## GaZn4Ag8 (C2/m)
r2SCAN results
PDOS(EF) of silver 4d orbitals per eV per atom of Ag: 0.041
PDOS(EF) of zinc 3d orbitals per eV per atom of Zn: 0.005
PDOS(EF) of gallium 4s orbitals per eV per atom of Ga: 0.082
PDOS(EF) of gallium 4p orbitals per eV per atom of Ga: 0.55

## RuNi4Ti5 (P4/mmm)
r2SCAN results
elastic stiffness constant C11: 256 GPa
elastic stiffness constant C12: 154 GPa
elastic stiffness constant C13: 148 GPa
elastic stiffness constant C33: 235 GPa
elastic stiffness constant C44: 55.4 GPa
elastic stiffness constant C66: 54.5 GPa

## CsMnInCl6 (P312)
r2SCAN + spin-orbit coupling results
magneto-crystalline anisotropy energy density K_MCA: 0.0085 MJ/m³
anisotropy energy E_ani: 0.015 meV per magnetic atom
μ₀M_spin: 0.20 T

## La12YSn3 (P4/mmm)
r2SCAN results
formation energy per atom: -0.39 eV atom⁻¹